Calculated properties

At the MACE-MPA-0 (machine-learned potential) level, tetragonal Ni6PtCo (P4/mmm, no. 123) shows a shear modulus (VRH average) of 100.1 GPa, an isotropic Young's modulus in the Voigt–Reuss–Hill (VRH) scheme of 261.0 GPa, a c11 of 309.5 GPa, a c12 of 180.0 GPa, a c13 of 176.6 GPa and a c33 of 309.7 GPa.
At the MACE-MPA-0 (machine-learned potential) level, tetragonal Hf2PbCaO6 (P4/mmm, no. 123) shows a shear modulus (VRH average) of 83.45 GPa, an isotropic Young's modulus in the Voigt–Reuss–Hill (VRH) scheme of 215.1 GPa, a c11 of 332.9 GPa, a c12 of 92.91 GPa, a c13 of 87.71 GPa and a c33 of 325.6 GPa.